Simulation summary

Crystal & Symmetry & Functional & Electron band mass [mₑ] & expt. \\
\hline
PbCl2-type BaBrCl & Pnma & r2SCAN+rVV10 & 0.63 & - \\
orthorhombic intermetallic RbK2LiPb4 & Cmcm & r2SCAN & 0.29 & - \\
CaMn2AsN & Cmcm & r2SCAN & 1.00 & - \\
Li$_{2}$AgPtCl$_{8}$ & P$\bar{1}$ & r2SCAN & 1.30 & - \\
molybdenum(IV) oxide (MoO$_{2}$) & Fm$\bar{3}$m & r2SCAN+U & 1.10 & - \\
MnN$_{2}$O$_{2}$ & P2$_{1}$/m & r2SCAN+rVV10 & 10.00 & - \\
C$_{21}$H$_{14}$F$_{2}$O$_{2}$ & P$\bar{1}$ & r2SCAN+rVV10 & 6.50 & - \\
BiCuF5 & C2/c & r2SCAN & 4.60 & - \\
Pb2MnPuO6 & C2/m & r2SCAN+U & 6.20 & - \\
Li2ScReN4 & I212121 & r2SCAN & 1.30 & - \\
Na$_{3}$AuIn$_{3}$O$_{8}$ & C2/m & r2SCAN & 1.20 & - \\
barium yttrium niobate (Ba$_{2}$YNbO$_{6}$) & C2/m & r2SCAN & 0.82 & - \\
HgCdTe$_{2}$ & Cm & r2SCAN+rVV10 & 0.04 & - \\
CuP$_{4}$N$_{7}$ & Pmn2$_{1}$ & r2SCAN & 1.40 & - \\
LaTi$_{11}$O$_{20}$ & P$\bar{1}$ & r2SCAN+U & 24.00 & - \\
CaAl4S7 & Pmn21 & r2SCAN & 0.82 & - \\
C$_{16}$H$_{8}$BrClF$_{3}$NO & P$\bar{1}$ & r2SCAN+rVV10 & 11.00 & - \\
Bi$_{5}$CuS$_{8}$ & C2 & r2SCAN & 0.25 & - \\
LiPbRhF$_{6}$ & P$\bar{3}$1c & r2SCAN & 3.50 & - \\
LiTl2PaSe4 & P2/m & r2SCAN+rVV10 & 3.80 & - \\
Ni$_{2}$CoCl$_{6}$ & C2/m & r2SCAN+U+rVV10 & 33.00 & - \\
aluminium antimonide (AlSb) & P4$_{2}$/mnm & r2SCAN+rVV10 & 0.24 & AlSb (zincblende, F-43m): electron mass 0.39 m_e \\
Ba$_{3}$CaSi$_{2}$ & Ibam & r2SCAN & 0.20 & - \\
K$_{2}$Pt(CN)$_{4}$I$_{2}$ & P2$_{1}$/c & r2SCAN & 1.10 & - \\
Sn$_{4}$Se$_{3}$S & Pm & r2SCAN+rVV10 & 0.25 & - \\
Rb$_{3}$LaAc$_{2}$Te$_{6}$ & C2/m & r2SCAN+rVV10 & 0.54 & - \\
Au2SiS3 & Pnnm & r2SCAN+rVV10 & 0.55 & - \\
B$_{17}$H$_{17}$S$_{2}$ & P$\bar{1}$ & r2SCAN+rVV10 & 5.30 & - \\
FeVSbO6 & P42nm & r2SCAN+U & 8.50 & - \\
HgZnTe$_{2}$ & Pmn2$_{1}$ & r2SCAN+rVV10 & 0.06 & - \\
Tl$_{4}$HoEr$_{3}$S$_{8}$ & R$\bar{3}$m & r2SCAN+rVV10 & 0.91 & - \\
Cr$_{2}$MoO$_{8}$ & Cm & r2SCAN+U+rVV10 & 4.00 & - \\